DFT results

[r2SCAN meta-GGA] Y4FeIn in C2/c: electric field gradient (EFG) Vzz at iron nuclei = -2.09 ×10²¹ V/m², Fe quadrupolar asymmetry parameter ηQ = 0.09, electric field gradient (EFG) Vzz at indium nuclei = 8.90 ×10²¹ V/m², In quadrupolar asymmetry parameter ηQ = 0.49, magnitude of e²qQ/h at the In site = 166 MHz, highest nuclear quadrupole resonance frequency of indium = 27.1 MHz
[r2SCAN meta-GGA] PaCuPO in P4/nmm: electric field gradient (EFG) Vzz at copper nuclei = -0.59 ×10²¹ V/m², Cu quadrupolar asymmetry parameter ηQ = 0.00, magnitude of e²qQ/h at the Cu site = 3.14 MHz, highest nuclear quadrupole resonance frequency of copper = 1.57 MHz, electric field gradient (EFG) Vzz at phosphorus nuclei = 1.42 ×10²¹ V/m², P quadrupolar asymmetry parameter ηQ = 0.00
[r2SCAN meta-GGA] AgRh5S8 in F-43m: electric field gradient (EFG) Vzz at silver nuclei = 0.00 ×10²¹ V/m²
[r2SCAN meta-GGA] Ra2LuBiO6 in Fm-3m: electric field gradient (EFG) Vzz at radium nuclei = 0.00 ×10²¹ V/m², electric field gradient (EFG) Vzz at lutetium nuclei = 0.00 ×10²¹ V/m², electric field gradient (EFG) Vzz at bismuth nuclei = 0.00 ×10²¹ V/m², electric field gradient (EFG) Vzz at oxygen nuclei = 8.93 ×10²¹ V/m², O quadrupolar asymmetry parameter ηQ = 0.00, magnitude of e²qQ/h at the O site = 5.53 MHz